According to LAK, MgZn2CdSTe3 (Pm) (remark: doubtful: it includes the strain energy of another functional's geometry) has an E_f of -0.79 eV per atom.

According to HSE06, tetragonal Ba2 Mg1 (I4/mmm, No. 139) has an E_f of -0.05 eV per atom.

At the r²SCAN level, cotunnite HfO2 (Pnma) shows an E_f of -3.69 eV per atom. Measurements on HfO2 (phase not stated) find a formation enthalpy of -1113 kJ/mol (298 K).

At the LDA level, triclinic ordered Ag₂SnSe₁.₅S₀.₅Te (P1, No. 1) shows an E_f of -0.13 eV per atom.